Calculated properties

gas-phase reaction VO(NH2)3 → VO(NH2)2 + NH2 by PBE0-D3(BJ) (remark: not checked against measurements) → bond strength as the dissociation enthalpy at T = 298 K 291.9 kJ mol⁻¹, reaction entropy ΔS_r (298 K, 1 bar) 165 J/(mol K)
gas-phase reaction SbMe2(SH) → SbMe2 + SH by ωB97M(2)//PBE0-D3(BJ) (remark: not checked against measurements) → bond strength as the dissociation enthalpy at T = 298 K 273.3 kJ mol⁻¹
gas-phase reaction SnMe3(CH2Ph) → SnMe3 + CH2Ph by ωB97M(2)//PBE0-D3(BJ) → bond strength as the dissociation enthalpy at T = 298 K 253.5 kJ mol⁻¹
gas-phase reaction BMe(NH2)2 → BMe(NH2) + NH2 by ωB97M-V//PBE0-D3(BJ) (remark: not checked against measurements) → bond strength as the dissociation enthalpy at T = 298 K 539.7 kJ mol⁻¹, reaction free energy at 298 K and 1 bar 489 kJ mol⁻¹, reaction free energy at 500 K and 1 bar 454 kJ mol⁻¹, reaction free energy at 700 K and 1 bar 420 kJ mol⁻¹
gas-phase reaction Ga(acnac)3 → Ga(acnac)2 + acnac, acnac: 4-methylamino-3-penten-2-onato by r2SCAN-D4//PBE0-D3(BJ) (remark: not checked against measurements; the program warned about an electronic state) → bond strength as the dissociation enthalpy at T = 298 K 333.2 kJ mol⁻¹
gas-phase reaction SiMe3(OH) → SiMe2(OH) + Me by ωB97M(2)//PBE0-D3(BJ) → bond strength as the dissociation enthalpy at T = 298 K 396.6 kJ mol⁻¹
the gas-phase reaction ScCl2(NHMe) → ScCl2 + NHMe by r2SCAN-D4//PBE0-D3(BJ) (remark: not checked against measurements) → bond strength as the dissociation enthalpy at T = 298 K 382.5 kJ mol⁻¹
gas-phase reaction WCl5(NCMe) → WCl5 + MeCN, NCMe: acetonitrile by r2SCAN-D4//PBE0-D3(BJ) (remark: this method missed its lab check; spin-orbit coupling is treated only roughly) → bond strength as the dissociation enthalpy at T = 298 K 78.0 kJ mol⁻¹